Computed values

Within HSE06, MgZn₃Si₂O₈ (space group Cm) is found to have a formation energy from the elements of -2.11 eV per atom.

Cd₂HgZnS₃Se (space group Pm) was studied in HSE06, where its formation energy from the elements equals -0.67 eV per atom.

YNi₄Sn (space group Cmmm) was studied in OFR2, where its formation energy from the elements equals -0.40 eV per atom.

Within MACE-MPA-0 (machine-learned potential), LaCoNiAs₂ (space group I-4m2) is found to have a formation energy from the elements of -0.78 eV per atom.

IrB4 (space group R-3m) was studied in MACE-MPA-0 (machine-learned potential) (remark: doubtful: it relaxed to a cell whose proportions differ from the given one's by over 8%), where its formation energy from the elements equals -0.03 eV per atom.

CsK₂Co₃Se₆ (space group C2/m) was studied in PBEsol, where its formation energy from the elements equals -0.58 eV per atom.

Within mBEEF, CaMgPd₂O₆ (space group Amm2) is found to have a formation energy from the elements of -1.62 eV per atom.

Ag₂InBSe₄ (space group I-4) was studied in r²SCAN+rVV10 (remark: doubtful: it includes the strain energy of another functional's geometry), where its formation energy from the elements equals -0.31 eV per atom.